Simulation summary

Q: What does PET-OMat-S (machine-learned potential) give for hcp elemental silver (P63/mmc) (sheared by +6.75% between the [0001] and [11-20] axes)?
A: The energy relative to the unstrained cell is 5.949 meV/atom and the shear stress is 1.554 GPa.